First-principles data

With r2SCAN, we obtain for monoclinic Sn₄Cu₃Au (C2/m, no. 12) (biaxially strained by -1.6% in the (100) plane) a near-Fermi-level density of states (DOS, window half-width ≈ 0.2 eV) of 0.303 states/eV per atom, an elastic strain energy of 5.888 meV atom⁻¹ and an avg. in-plane stress (+ = tension) of -2.880 GPa.
With PBEsol+SOC, we obtain for 4H hexagonal silver (uniaxial [112̄0] strain of +2%, laterally clamped) a near-Fermi-level density of states (DOS, window half-width ≈ 0.2 eV) of 0.282 states/eV per atom and a mean carrier speed at the Fermi energy of 13.41 10⁵ m/s.
Calculations on tetragonal gallium bismuthide (I4/m, no. 87) (fixed InBi cell) with PBEsol yield a near-Fermi-level density of states (DOS, window half-width ≈ 0.2 eV) of 0.447 states/eV per atom.
Calculations on TaMoRuCo4Rh (Amm2) (+1.5% uniaxial strain along [100]) with r2SCAN yield a near-Fermi-level density of states (DOS, window half-width ≈ 0.2 eV) of 0.723 states/eV per atom, an elastic strain energy of 3.776 meV atom⁻¹ and a σ (uniaxial, tension positive) of 6.523 GPa.